First-principles data

Compound; Space group; Case; Functional; Remark; Result; experiment
rhombohedral PbCdSSe; R3m, no. 160; at 4 GPa; vdW-DF-C09; -; volume 23.0 Å^3/atom; -
SnGe2Si3N8; Pm; -2% uniaxial strain along [010]; DFT-PBE; -; "E(ε) − E(0) 5.948 meV atom⁻¹; uniaxial tensile stress (negative in compression) -7.787 GPa"; -
Cu6PtNi; P4/mmm; -; DFT-PBEsol; -; "ρ 11.20 g cm⁻³; average distance from each atom to its closest neighbor 2.512 Å; unit-cell parameter a 3.625 Å; unit-cell parameter c 7.162 Å; average first-shell bond length around the Cu site 2.628 Å"; -
CrFePtPd; Pmm2; +1.12% shear strain between [001] and [010]; DFT-PBEsol; -; theoretical band gap 0.00 eV; -
monoclinic MnFe2CoNi8; C2/m, no. 12; +2% uniaxial strain along [100], other dimensions held; DFT-PBEsol; -; total magnetic moment per atom 1.28 μB per atom; -
zinc-blende gallium monophosphide; -; -; GW (G0W0@PBE); -; theoretical lowest direct bandgap 2.326 eV; smallest direct gap 2.74 eV (approximate)
tetragonal CSi3; P-4m2, no. 115; +4.5% shear strain between [100] and [001]; DFT-PBEsol; -; DOS at the Fermi level 0.132 states/eV per atom; -
monoclinic ordered MoS1.25Te0.75; Pm, no. 6; -; HSE06@PBE; -; theoretical lowest direct bandgap 1.491 eV; -
vacancy-ordered double perovskite cesium hexachlorostannate(IV); -; -1.2% biaxial strain in the (001) plane; r²SCANh; -; theoretical band gap 3.90 eV; unstrained Cs2SnCl6 (vacancy-ordered double perovskite, Fm-3m): band gap 3.9 eV
tetragonal RuCuTi2; P4/mmm, no. 123; -; TPSS; -; "near-Fermi-level density of states (DOS, window half-width ≈ 0.2 eV) 0.950 states/eV per atom; average Fermi velocity 2.710 10⁵ m/s"; -
cubic HfGe; F-43m, no. 216; on the lattice of PbGe; DFT-PBE; without LO-TO splitting; top zone-centre optical mode 155 cm-1; -
InAl2P2As; P3m1; +2.25% shear strain between [1-100] and [11-20]; DFT-PBE; without LO-TO splitting; top zone-centre optical mode 410 cm-1; -
TiSiC2; P3m1; -; DFT-PBE; -; "directional harmonic mean hole mass ⟨1/m_h*⟩⁻¹ 1.568 m0; isotropic shear modulus μ (Hill approximation) 77.28 GPa; Hill-averaged Young's modulus 202.9 GPa; elastic stiffness constant C11 329.1 GPa; elastic stiffness constant C12 109.8 GPa"; -
Au3Si; Fm-3m; -; TPSS; -; "near-Fermi-level density of states (DOS, window half-width ≈ 0.2 eV) 0.182 states/eV per atom; average Fermi velocity 11.63 10⁵ m/s"; -
cubic V6AlAs; Pm-3, no. 200; -; DFT-PBE; -; "unit-cell parameter a 4.781 Å; ρ 6.194 g cm⁻³; average distance from each atom to its closest neighbor 2.439 Å"; -
elemental silicon-XII; -; -0.5% biaxial strain in the (0001) plane; SCC-DFTB (tight binding); -; lowest optical-branch frequency at the BZ center (negative for an imaginary mode) 131.7 cm-1; -
ThPt3; Pm-3m; -; SevenNet-0 (machine-learned potential); -; "isotropic shear modulus μ (Hill approximation) 37.64 GPa; Hill-averaged Young's modulus 105.4 GPa; elastic stiffness constant C11 226.6 GPa; elastic stiffness constant C12 150.0 GPa; elastic stiffness constant C44 37.20 GPa; ν (Hill average) 0.400"; -
Sr3Ru2O7; I4/mmm; -; DFT-r2SCAN; doubtful: two programs disagree under PBEsol; highest spin moment of any atom 1.429 Bohr magnetons; -
orthorhombic CsSbI4; Cmmm, no. 65; -; DFT-PBEsol; -; average electron effective mass 0.56 m0; -
orthorhombic TaNi3Cu3Ga; Pmmm, no. 47; at 4 GPa; DFT-PBEsol; -; "unit-cell parameter a 3.658 Å; lattice constant b 3.824 Å; unit-cell parameter c 6.732 Å; ρ 10.89 g cm⁻³; average distance from each atom to its closest neighbor 2.470 Å; shortest Ta–neighbor distance in the first coordination shell 2.509 Å"; -
orthorhombic Ga3As2Sb; Imm2, no. 44; -1% biaxial strain in the (100) plane; DFT-PBE; -; volume 25.4 Å^3/atom; -
gallium monosulfide (GaS); -; two-dimensional (2D) nanosheet, +1.5% uniaxial strain in its plane, at right angles to a shortest lattice vector; PBE0@PBE; -; theoretical lowest direct bandgap 3.896 eV; -
BAlSb2; R3m; +1% biaxial strain in the (0001) plane, other dimensions held; vdW-DF-C09; -; "E(ε) − E(0) 2.247 meV atom⁻¹; mean in-plane stress σ_∥ (positive = tensile) 1.444 GPa"; -
orthorhombic ScPb2NbO6; Pmm2, no. 25; -1.5% biaxial strain in the (010) plane; DFT-PBE; doubtful; directional harmonic mean hole mass ⟨1/m_h*⟩⁻¹ 0.551 m0; -